compound; symmetry; measured; method; calculated smallest direct gap [eV]
C1 Si1; Cm; C1 Si1 (3C, F-43m): smallest direct gap 6.0 eV (298 K); GFN1-xTB (tight binding); 1.370